Computed values

At the PBEsol level, Mg-Hf co-doped wurtzite AlN with 25% Mg and 25% Hf on the cation sites (fully relaxed, single Al24Mg12Hf12N48 SQS) shows a v_L along c at constant D of 6.37 km/s.
At the r2SCAN level, wurtzite Al0.67Sc0.33N alloyed with Y at 16.7% of the cation sites ((0001) film, +3% biaxial strain, one Al24Sc16Y8N48 SQS) (remark: not checked against measurements) shows a v_L along c at constant D of 7.62 km/s.
According to r2SCAN, Mg-Zr co-doped wurtzite AlN with 16.7% Mg and 16.7% Zr on the cation sites ((0001) film, 0% biaxial strain, one Al32Mg8Zr8N48 SQS) (remark: not checked against measurements) has a v_L along c at constant D of 8.72 km/s.
According to PBEsol, wurtzite Al0.67Sc0.33N with Lu on 4.17% of the cation sites (stress-free, one quasi-random Al30Sc16Lu2N48 cell) has a v_L along c at constant D of 7.86 km/s.
At the r2SCAN level, wurtzite Al0.75Sc0.25N with La on 16.7% of the cation sites ((0001) film at -2% biaxial strain, one quasi-random Al28Sc12La8N48 cell) (remark: not checked against measurements) shows a v_L along c at constant D of 7.85 km/s.
According to r²SCAN+rVV10, wurtzite GaN alloyed with In at 8.33% of the cation sites ((0001) film, -2% biaxial strain, one Ga44In4N48 SQS) (remark: not checked against measurements) has a v_L along c at constant D of 8.17 km/s.
At the PBEsol level, wurtzite AlN:Ca (18.8% of cation sites) with compensating N vacancies (6.25% of N sites) (fully relaxed, single Al39Ca9N45 SQS) shows a v_L along c at constant D of 8.24 km/s.
At the r²SCAN+rVV10 level, wurtzite AlN with Sc on 33.3% of the cation sites (stress-free, one quasi-random Al32Sc16N48 cell) shows a v_L along c at constant D of 8.83 km/s.
At the PBEsol level, wurtzite GaN alloyed with Sc at 25% of the cation sites ((0001) film, +2% biaxial strain, one Ga36Sc12N48 SQS) (remark: not checked against measurements) shows a v_L along c at constant D of 6.88 km/s.
According to r2SCAN, wurtzite AlN with 16.7% In on the cation sublattice, the In atoms occupying only every other basal plane (Al40In8N48 supercell, zero stress) has a v_L along c at constant D of 9.64 km/s.
According to HSE06, Ca-Si co-doped wurtzite GaN with 4.17% Ca and 4.17% Si on the cation sites (fully relaxed, single Ga44Ca2Si2N48 SQS) (remark: not checked against measurements) has a v_L along c at constant D of 8.09 km/s.
According to r²SCAN+rVV10, Ca-Hf co-doped wurtzite GaN with 8.33% Ca and 8.33% Hf on the cation sites ((0001) film, +2% biaxial strain, one Ga40Ca4Hf4N48 SQS) (remark: not checked against measurements) has a v_L along c at constant D of 6.85 km/s.